First-principles data

Task: estimate the PBEsol+D3(BJ) result for α-copper indium selenide (uniaxially strained by +2.25% along [110]).
Answer: elastic strain energy 2.103 meV per atom and uniaxial stress (tension positive) 1.363 GPa